amorphous InGaZnO4 of low density (4.75 g/cm³), O atom (of a hydroxyl; neighbours Zn at 2.05 Å (which has 4 O), In at 2.10 Å (5 O), Zn at 2.10 Å (4 O); H at 1.042 Å; 1.04 Å from the defect) at interstitial H (charge +1; as a hydroxyl; nearest metals Zn at 2.5 Å, In at 2.6 Å, Ga at 2.6 Å, Zn at 2.6 Å and Zn at 2.8 Å) by LAK on r2SCAN geometries (remark: such values missed their lab check; a learned potential made the glass; includes a lasting rearrangement of the glass) → NQCC C_Q for ¹⁷O 3.58 MHz, EFG asymmetry parameter η 0.68